First-principles data

compound	theory	remark	log10 of an upper bound on the high-pressure rate constant in s⁻¹ at 200 °C	log10 of an upper bound on the high-pressure rate constant in s⁻¹ at 300 °C	log10 of an upper bound on the high-pressure rate constant in s⁻¹ at 400 °C
gas-phase reaction AsFCl2 → AsCl2 + F	a collision-limit estimate on PBE0-D3(BJ)	not checked against measurements	-30.1	-21.9	-16.2
the gas-phase reaction ScCp2I → ScCp2 + I	a collision-limit estimate on PBE0-D3(BJ)	not checked against measurements	-21.5	-14.9	-10.2
gas-phase reaction Al(NMe2)2(OH) → Al(NMe2)(OH) + NMe2	a collision-limit estimate on CCSD(T)//PBE0-D3(BJ)	not checked against measurements	-22.5	-15.1	-10.0
the gas-phase reaction Cr(CO)5(PMe3) → Cr(CO)5 + PMe3	a collision-limit estimate on ωB97M(2)//PBE0-D3(BJ)	not checked against measurements	-7.0	-2.5	0.6
gas-phase reaction SnMe4 → SnMe3 + Me	a collision-limit estimate on ωB97M-V//PBE0-D3(BJ)	not checked against measurements	-13.7	-8.0	-4.1
the gas-phase reaction Ti(SiCl3)(NMe2)3 → Ti(NMe2)3 + SiCl3	a collision-limit estimate on CCSD(T)//PBE0-D3(BJ)	not checked against measurements	-13.9	-8.0	-3.8
the gas-phase reaction HfBr → Hf + Br	a collision-limit estimate on ωB97M-V//PBE0-D3(BJ)	not checked against measurements; spin-orbit coupling is treated only roughly	-28.1	-20.7	-15.4
gas-phase reaction MgCl(OEt) → MgCl + OEt	a collision-limit estimate on PBE0-D3(BJ)	not checked against measurements	-21.6	-14.6	-9.7